{"formula": "diffusion of the pair of substitutional Sn and a vacancy on Ni sites along the (011) twin boundary in MnP-type NiSi", "xc": "DFT (r2SCAN)", "remark": "not checked against measurements; the defect's lowest form includes an antisite, and might come apart", "segregation energy relative to the same defect in bulk NiSi (negative = favourable) [eV]": -0.80}